First-principles data

Formula	Symmetry	Method	Remark	Electron effective mass [mₑ]
BAl3P2As2	Pmm2	WC	-	0.35
TiNa2Rb2Te4	C222	GGA-PBEsol	doubtful	1.60
RbHI2	I4/mcm	sX-LDA	-	0.70
Ga3BP4	P-4m2	rSCAN	-	0.35
OsSrRb2O6	Fm-3m	r2SCAN meta-GGA	-	0.88
Cs4SiGeS6	Cm	optB88-vdW	doubtful	1.05
InYSSe	R3m	optB88-vdW	-	0.56
SnCaN2	I-42d	HSE06 hybrid DFT	-	0.26